crystal, system, theory, remark, result
parallel H-MoTe2 bilayer switching from AbA BcB to AbA CaC stacking by interlayer sliding, "in-plane lattice strained +1% along both axes, site letters run upward, cations lowercase and anions uppercase", rev-vdW-DF2, the same calculation in r2SCAN+rVV10 missed its lab check; sensitive to the choice of valence shells, width of a shear domain wall (Frenkel-Kontorova model) 3.10 nm
polar orthorhombic (Pca21) Hf0.5Zr0.5O2 with Sr on 3.12% of the cation sites and compensating vacancies on 1.56% of the O sites, "(001) film at -1% biaxial strain, one quasi-random Zr16Hf15SrO63 cell, single domain, axis 1 the long one and 3 along the polarization as counted from fluorite", r2SCAN, not checked against measurements, piezoelectric constant e33 -1.03 C/m²; piezoelectric constant e31 -1.21 C/m²; piezoelectric constant e32 -1.68 C/m²; piezoelectric constant e15 -0.17 C/m²; piezoelectric constant e24 0.67 C/m²
interstitial H in amorphous In-Ga-Zn oxide (In:Ga:Zn = 5:1:3), 168-atom sample no. 5, r2SCAN + transition-state theory, "a learned potential made the glass; the activation energy is too high, to judge by measurements", "activation energy of the defect's diffusivity (charge +1, 100 to 400 °C) 1.65 eV; log10 of the diffusivity's Arrhenius prefactor in cm²/s (charge +1, 100 to 400 °C) 0.1"
wurtzite GaN with B on 16.7% of the cation sites, "(0001) film at -2% biaxial strain, one quasi-random Ga40B8N48 cell", r2SCAN, not checked against measurements, static permittivity perpendicular to c (at fixed strain) 9.32; static permittivity along c (at fixed strain) 11.47
"SiClN(CH3)2* → N(CH3)2* + SiCl* step on the Ni-terminated (100) facet of δ-Ni2Si, indexed with b < a < c", -, harmonic transition-state theory on r2SCAN+rVV10//rev-vdW-DF2, the same calculation in rev-vdW-DF2 missed its lab check on barriers, "log10 of the forward rate constant in s⁻¹ (200 °C) 1.4; log10 of the forward rate constant in s⁻¹ (300 °C) 3.4; log10 of the forward rate constant in s⁻¹ (400 °C) 4.9; log10 of the backward rate constant in s⁻¹ (300 °C, per site at unit coverages) 7.8"
gaseous SnF2, name: tin difluoride, r2SCAN-D4//ωB97X-D3(BJ), not checked against measurements, vertical ionization energy 11.07 eV; adiabatic ionization energy 10.89 eV; vertical electron affinity 1.02 eV; adiabatic electron affinity 1.16 eV; anion vertical detachment energy 1.26 eV
isolated neutral Li–Cd diatomic system, "lowest-energy state found, μ > 0 for Cd(δ+) polarity", scalar-relativistic r2SCAN, -, dipole moment (0.35 Å apart) -1.13 D; dipole moment (0.4 Å apart) -1.21 D; dipole moment (0.45 Å apart) -1.33 D; dipole moment (0.5 Å apart) -1.51 D; dipole moment (0.6 Å apart) -2.27 D; dipole moment (0.7 Å apart) -3.48 D
bare TiSi2 (C54) (001), "MoO2Cl2 adsorbed on a full inhibitor layer of acetic acid (bound by AcOH → C2H3O2* + H*; 3.2 per nm²), supercell area 1.57 nm², p_gas = 10 Pa", transition-state theory on r2SCAN+rVV10, not checked against measurements; the slab has a lower form; with estimated vibrations, "log10 of the equilibrium fractional coverage by the intact molecule, ignoring reactions (400 °C) -0.6"